Computed values

formula	space group	system	lab value	method	calculated direct band gap [eV]
zinc-blende GaAs	F-43m	-	band gap 1.4 eV (zincblende)	PBE	0.153
HfO₉Pb₃Ti₂	P3̄m1	-	-	HSE06	3.514
hexagonal diamond Si	P63/mmc	-	Si (Fd-3m): smallest direct gap 3.48 eV	GFN1-xTB (tight binding)	0.865
ordered Hf₀.₅Zr₀.₅O₂	P4̄m2	-	-	GW (G0W0@PBE)	6.017
Bi₂GeS₇Sb₂	P3m1	-	-	rVV10	0.481
In3Ga3Se2STe3	-	sheet	-	PBE0+D3(BJ)-ATM	1.643
spinel CdAl2S4	Fd-3m	-	CdAl2S4 (tetragonal, I-4): band gap 4.2 eV (approximate)	HSE06@PBE	3.497
cotunnite-type BaH₂	-	+1.2% uniaxial strain parallel to [100]	-	PBEsol	3.158